Crystal; Case; Theory; Remark; Result
aluminium nitride (AlN); N_{i}-N_{i} complex, charge -1, spin 1/2, about C1 symmetry, nucleus: N with 4 Al at 1.82 to 1.95 Å, 2.39 Å from the atom with the most spin; r²SCAN on HSE06 geometries; in a test radical the isotropic part was over 25% off the all-electron value; "¹⁴N isotropic hyperfine coupling constant 9.23 MHz; nitrogen-14 anisotropic hyperfine parameter (A∥ − a)/2 3.07 MHz"
hexagonal boron nitride; C_{N}-V_{B} complex, at the measured lattice, charge -1, spin 1/2, about C1 symmetry, nucleus: N with 3 B at 1.44 to 1.47 Å, 2.79 Å from the atom with the most spin; HSE06; a lower, rearranged state exists; "¹⁴N isotropic hyperfine coupling constant 0.69 MHz; nitrogen-14 anisotropic hyperfine parameter (A∥ − a)/2 1.54 MHz; e²Qq/h (¹⁴N) -0.58 MHz; asymmetry parameter η 0.39; Voronoi atomic spin population ρ 0.028 electrons; PAW-sphere s spin population of the atom 0.001 electrons"
gallium(III) nitride (GaN); Fe_{Ga}-Li_{Ga} complex, charge -1, spin 3, about Cs symmetry, nucleus: N with 1 Fe at 1.88 Å, 2 Ga at 1.90 Å and 1 Li at 2.00 Å, 1.88 Å from the atom with the most spin; r²SCAN on HSE06 geometries; "a state with opposed spins is lower; not HSE06's ground state; in a test radical the isotropic part was over 25% off the all-electron value"; "¹⁴N isotropic hyperfine coupling constant 6.08 MHz; nitrogen-14 anisotropic hyperfine parameter (A∥ − a)/2 -0.82 MHz"